First-principles data

Within DFT-HSE06, Pb2HgSnTe4 (space group P4mm) is found to have a N(E) within ~0.2 eV of E_F of 0.211 states/eV per atom. TaIrCoNi (space group I-4m2) (on the lattice of TaIrPtNi) was studied in DFT-HSE06, where its calculated band gap E_g equals 0.0 eV. Within DFT-PBEsol, Ba2CuO2F2 (space group I4/mmm) is found to have an incompressibility of 89 GPa. ZnGeN2 (space group R-3m) was studied in PET-OMAD-S+D3(BJ) (machine-learned potential), where its Voigt–Reuss–Hill shear modulus equals 117.2 GPa, its VRH Young's modulus equals 298.3 GPa, its elastic tensor component C11 equals 477.8 GPa, its elastic tensor component C12 equals 124.9 GPa, its elastic tensor component C13 equals 78.77 GPa and its elastic tensor component C33 equals 446.7 GPa.